Simulation summary

formula; space group; method; remark; highest optical phonon frequency at Γ [cm^-1]
TaV5W2; I4/mmm, #139; PBEsol; without LO-TO splitting; 290